Calculated properties

We ran PBE on a (100)-oriented surface of triclinic Ge₂Sb₂Te₅ (space group P1̄) (film 10.2 angstroms in thickness) and found that its ionization potential is 4.45 eV. When a neutral vacancy on the lithium sublattice in orthorhombic Li₂O₃Si (space group Cmc2₁) (48-atom cell, μ_i = μ_i(pure element)) is calculated with r²SCAN, the formation energy is 5.70 eV. We ran PBE on monoclinic Ge₃S₃Se₂Sn₂ (space group Cm) (remark: doubtful: it includes the strain energy of another functional's geometry) and found that its formation enthalpy is -0.28 eV per atom. We ran RPBE on a (112̄0)-oriented surface of hexagonal HfScSi (space group P6₃/mmc) (film 4.7 angstroms in thickness) and found that its WF is 3.08 eV. When B substituting for C (site 2 of 2) in Pb3C2Ge (space group P3m1) (12.5% B) is calculated with r²SCAN, the density of states N(E) averaged over approximately E_F ± 0.4 eV is 0.171 states/eV per atom. We ran PBEsol on a (001)-oriented surface of orthorhombic CeO₆Th₂ (space group Immm) (film 11.7 angstroms in thickness) and found that its E_surf is 1.32 J/m^2. We ran LDA on substitutional cadmium on the lithium site (next to 4 Bi and 4 Li) in cubic BiLi₃ (space group Fm3̄m) (substituted fraction x = 1/24) and found that its calculated occupied-unoccupied gap is 0.000 eV. We ran MACE-MPA-0 (machine-learned potential) on cubic Ba₂HfO₆Ti (space group Fm3̄m) and found that its formation enthalpy is -3.37 eV per atom.